amorphous In-Ga-Zn-O (In:Ga:Zn = 10:1:1), In atom (bonded to 5 O; to 6 O without the defect; 3.04 Å from the defect) at interstitial H (charge -1; as a hydroxyl; nearest metals Ga at 2.7 Å, Zn at 2.7 Å, In at 2.8 Å, In at 3.0 Å and In at 3.2 Å) / LAK on r2SCAN geometries (remark: such values missed their lab check, which had only other elements; a learned potential made the glass; it may ionize in a larger cell; metals trap two of the electrons, and in HSE06 such forms are almost never as stable as charge +1; includes a lasting rearrangement of the glass; the sign means little, as η is near 1) / C_Q(¹¹⁵In) 180 MHz
amorphous In-Ga-Zn-O (In:Ga:Zn = 1:1:2), In atom (with a share of the trapped electrons; neighbours O at 2.13, 2.18, 2.31, 2.39 and 2.46 Å; nearest metal Zn at 2.77 Å; 3.63 Å from the defect) at interstitial H (charge -1; as a hydroxyl; nearest metals Zn at 2.4 Å, Zn at 2.4 Å, Zn at 2.5 Å, Zn at 2.8 Å and In at 2.9 Å) / HSE06 on r2SCAN geometries (remark: such values missed their lab check, which had only other elements; a learned potential made the glass; it may ionize in a larger cell; metals trap two of the electrons, and in HSE06 such forms are almost never as stable as charge +1; includes a lasting rearrangement of the glass) / C_Q(¹¹⁵In) -301 MHz / EFG asymmetry parameter η 0.46
amorphous indium-gallium oxide (3:1 In:Ga), In atom (bonded to 5 O and 1 H; to 6 O without the defect; 2.07 Å from the defect) at an O vacancy holding one H (charge +1; as H on metal; the missing O was bonded to 4 In; nearest metals In at 2.0 Å, In at 2.2 Å, In at 2.4 Å, In at 2.6 Å and In at 3.3 Å) / HSE06 on r2SCAN geometries (remark: such values missed their lab check, which had only other elements; a learned potential made the glass) / C_Q(¹¹⁵In) 187 MHz
amorphous In-Ga-Zn-O (In:Ga:Zn = 3:2:1), In atom (bonded to 6 O at 2.06 to 2.51 Å), quenched sample no. 6, free of defects / r²SCAN (remark: such values missed their lab check, which had only other elements; a learned potential made the glass) / C_Q(¹¹⁵In) -166 MHz / EFG asymmetry parameter η 0.49
In2O3 with an amorphous structure, In atom (bonded to 6 O at 2.09 to 2.51 Å), quenched sample no. 7, free of defects / r²SCAN (remark: such values missed their lab check, which had only other elements; a learned potential made the glass) / C_Q(¹¹⁵In) 284 MHz / EFG asymmetry parameter η 0.67
amorphous indium-zinc oxide (2:1 In:Zn), In atom (bonded to 5 O; 3.04 Å from the defect) at interstitial H (charge +1; as a hydroxyl; nearest metals In at 2.6 Å, In at 2.7 Å, In at 3.0 Å, In at 3.1 Å and In at 3.1 Å) / r²SCAN (remark: such values missed their lab check, which had only other elements; a learned potential made the glass; includes a lasting rearrangement of the glass) / C_Q(¹¹⁵In) 175 MHz / EFG asymmetry parameter η 0.45
amorphous In-Ga-Zn-O (In:Ga:Zn = 1:4:1), In atom (bonded to 5 O; to 6 O without the defect; 2.68 Å from the defect) at interstitial H (charge -1; as H on metal; nearest metals In at 1.7 Å, Ga at 2.6 Å, In at 2.7 Å, Ga at 2.8 Å and Zn at 2.8 Å) / HSE06 on r2SCAN geometries (remark: such values missed their lab check, which had only other elements; a learned potential made the glass; usually not the lowest form at this charge) / C_Q(¹¹⁵In) -122 MHz
amorphous In-Ga-Zn-O (In:Ga:Zn = 2:1:3), In atom (bonded to 6 O; 3.91 Å from the defect) at an O vacancy holding one H (charge +1; as H on metal; the missing O was bonded to 2 In, 1 Ga and 1 Zn; nearest metals Ga at 1.7 Å, In at 2.2 Å, In at 2.5 Å, Zn at 2.5 Å and Ga at 3.2 Å) / LAK on r2SCAN geometries (remark: such values missed their lab check, which had only other elements; a learned potential made the glass; the sign means little, as η is near 1) / C_Q(¹¹⁵In) -154 MHz
amorphous In-Ga-Zn-O (In:Ga:Zn = 3:1:1), In atom (bonded to 5 O at 2.10 to 2.26 Å), quenched sample no. 6, free of defects / HSE06 on r2SCAN geometries (remark: such values missed their lab check, which had only other elements; a learned potential made the glass) / C_Q(¹¹⁵In) 319 MHz
amorphous indium-gallium oxide (1:2 In:Ga), In atom (bonded to 6 O; 3.10 Å from the defect) at interstitial H (charge -1; as H on metal; nearest metals In at 1.8 Å, Ga at 2.3 Å, Ga at 2.5 Å, In at 3.0 Å and In at 3.1 Å) / HSE06 on r2SCAN geometries (remark: such values missed their lab check, which had only other elements; a learned potential made the glass; usually not the lowest form at this charge) / C_Q(¹¹⁵In) 257 MHz
amorphous indium-zinc oxide (1:1 In:Zn), In atom (bonded to 4 O; 3.84 Å from the defect) at an O vacancy with one H 2.0 Å away (charge -1; as H on metal; the missing O was bonded to 3 In and 1 Zn; the metals nearest to the vacant site are Zn at 1.5 Å, In at 2.0 Å, In at 2.3 Å, In at 2.8 Å and In at 3.0 Å) / LAK on r2SCAN geometries (remark: such values missed their lab check, which had only other elements; a learned potential made the glass; it may ionize in a larger cell; metals trap two of the electrons, and in HSE06 such forms are almost never as stable as charge +1) / C_Q(¹¹⁵In) 313 MHz
amorphous In-Ga-Zn-O (In:Ga:Zn = 2:3:1), In atom (bonded to 6 O; 3.97 Å from the defect) at an O vacancy with one H 4.2 Å away (charge -1; as H on metal; the missing O was bonded to 2 In and 2 Ga; the metals nearest to the vacant site are In at 1.6 Å, Zn at 1.8 Å, Ga at 1.9 Å, Ga at 3.1 Å and Ga at 3.6 Å) / HSE06 on r2SCAN geometries (remark: such values missed their lab check, which had only other elements; a learned potential made the glass; it may ionize in a larger cell; metals trap two of the electrons, and in HSE06 such forms are almost never as stable as charge +1) / C_Q(¹¹⁵In) -229 MHz
amorphous indium-zinc oxide (5:1 In:Zn), In atom (bonded to 5 O at 2.06 to 2.29 Å), quenched sample no. 4, free of defects / HSE06 on r2SCAN geometries (remark: such values missed their lab check, which had only other elements; a learned potential made the glass) / C_Q(¹¹⁵In) -216 MHz
amorphous indium-gallium oxide (2:1 In:Ga), In atom (bonded to 4 O; to 5 O without the defect; 2.41 Å from the defect) at interstitial H (charge +1; as a hydroxyl; nearest metals In at 2.4 Å, In at 2.4 Å, In at 3.0 Å, Ga at 3.1 Å and Ga at 3.1 Å) / HSE06 on r2SCAN geometries (remark: such values missed their lab check, which had only other elements; a learned potential made the glass; the sign means little, as η is near 1) / C_Q(¹¹⁵In) -309 MHz
amorphous In-Ga-Zn-O (In:Ga:Zn = 1:2:1), In atom (bonded to 6 O at 2.11 to 2.27 Å), quenched sample no. 7, free of defects / r²SCAN (remark: such values missed their lab check, which had only other elements; a learned potential made the glass) / C_Q(¹¹⁵In) -124 MHz / EFG asymmetry parameter η 0.43
amorphous indium-zinc oxide (1:3 In:Zn), In atom (bonded to 5 O; 3.84 Å from the defect) at interstitial H (charge +1; as a hydroxyl; nearest metals Zn at 2.4 Å, In at 2.5 Å, Zn at 2.5 Å, In at 2.6 Å and Zn at 3.0 Å) / LAK on r2SCAN geometries (remark: such values missed their lab check, which had only other elements; a learned potential made the glass) / C_Q(¹¹⁵In) -233 MHz
amorphous In-Ga-Zn oxide (In:Ga:Zn = 2:1:1), In atom (bonded to 6 O; 3.63 Å from the defect) at interstitial H (charge -1; as a hydroxyl; nearest metals Ga at 2.4 Å, In at 2.5 Å, Ga at 2.7 Å, Zn at 2.7 Å and In at 2.7 Å) / HSE06 on r2SCAN geometries (remark: such values missed their lab check, which had only other elements; a learned potential made the glass; metals trap two of the electrons, and in HSE06 such forms are almost never as stable as charge +1; includes a lasting rearrangement of the glass) / C_Q(¹¹⁵In) 46 MHz
amorphous InGaZnO4 generated with a cooling rate of 270 K/ps, In atom (bonded to 5 O; 3.35 Å from the defect) (the higher in coupling of 2 such) at an O vacancy with one H 4.6 Å away (charge +1; as H on metal; the missing O was bonded to 1 In and 3 Zn; the metals nearest to the vacant site are Zn at 1.9 Å, Zn at 2.3 Å, In at 2.6 Å, Zn at 2.9 Å and Ga at 3.2 Å) / LAK on r2SCAN geometries (remark: such values missed their lab check, which had only other elements; a learned potential made the glass; includes a lasting rearrangement of the glass) / C_Q(¹¹⁵In) 291 MHz
amorphous In-Ga-Zn-O (In:Ga:Zn = 1:3:6), In atom (bonded to 5 O at 2.02 to 2.20 Å), quenched sample no. 7, free of defects / r²SCAN (remark: such values missed their lab check, which had only other elements; a learned potential made the glass) / C_Q(¹¹⁵In) 167 MHz / EFG asymmetry parameter η 0.85
amorphous In-Ga-Zn oxide (In:Ga:Zn = 3:1:2), In atom (bonded to 6 O; to 5 O without the defect; 3.94 Å from the defect) at an O vacancy (charge 0; the missing O was bonded to 4 In; nearest metals In at 2.0 Å, In at 2.1 Å, In at 2.2 Å, In at 2.6 Å and Ga at 3.5 Å) / r²SCAN (remark: such values missed their lab check, which had only other elements; a learned potential made the glass; includes a lasting rearrangement of the glass) / C_Q(¹¹⁵In) 111 MHz / EFG asymmetry parameter η 0.76
amorphous indium-gallium oxide (1:5 In:Ga), In atom (bonded to 5 O at 2.04 to 2.60 Å), quenched sample no. 3, free of defects / r²SCAN (remark: such values missed their lab check, which had only other elements; a learned potential made the glass; the sign means little, as η is near 1) / C_Q(¹¹⁵In) -206 MHz / EFG asymmetry parameter η 0.99
amorphous indium-gallium oxide (1:1 In:Ga), In atom (bonded to 6 O at 2.00 to 2.60 Å), quenched sample no. 8, free of defects / HSE06 on r2SCAN geometries (remark: such values missed their lab check, which had only other elements; a learned potential made the glass) / C_Q(¹¹⁵In) -439 MHz
amorphous In-Ga-Zn oxide (In:Ga:Zn = 2:1:2), In atom (bonded to 6 O; to 5 O without the defect; 3.71 Å from the defect) at an O vacancy (charge +2; the missing O was bonded to 3 In; nearest metals In at 2.3 Å, In at 2.4 Å, In at 2.5 Å, Zn at 3.2 Å and In at 3.4 Å) / LAK on r2SCAN geometries (remark: such values missed their lab check, which had only other elements; a learned potential made the glass; includes a lasting rearrangement of the glass) / C_Q(¹¹⁵In) -227 MHz